Computed values

## ScGe2SbS5 (P3m1)
rev-vdW-DF2 results
volume: 21 Å3/atom

## Al2SbCl (P-6m2)
rev-vdW-DF2 results
electronic DOS in a window of about ±0.2 eV centered on the Fermi energy: 0.268 states/eV per atom

## BiZrBaNaO6 (F-43m), (001)-plane biaxial strain: +2.4%
DFT-PBE results
ρ: 6.032 g/cm³
average nearest-neighbor distance: 2.278 Å
minimum first-shell distance around Ba: 2.987 Å
distance from barium to the furthest atom in its first coordination sphere: 3.037 Å
strain perpendicular to the (001) plane: -1.002 %

## GeSb2STe3, two-dimensional structure, in-plane uniaxial ε = +3%, ⊥ shortest lattice translation
DFT-PBE results
remark: doubtful
E_vac − E_VBM: 5.0 eV

## Ni2LaP2 (I4/mmm)
DFT-PBEsol results
remark: without LO-TO splitting
highest Γ-point phonon frequency: 331 cm^-1

## TiCoNiSi6 (P3m1), at 5 GPa
DFT (LDA) results
electronic DOS in a window of about ±0.2 eV centered on the Fermi energy: 0.257 states/eV per atom

## SnHgSeTe (P-6m2)
r2SCAN+rVV10 results
ρ: 6.768 g/cm³
average nearest-neighbor distance: 2.755 Å
cell length a: 3.759 Å
cell length c: 21.08 Å
mean distance between the mercury site and the 3 closest atoms: 2.876 Å

## NiCoRuSi6 (Imm2)
DFT-PBEsol results
electronic DOS in a window of about ±0.2 eV centered on the Fermi energy: 0.344 states/eV per atom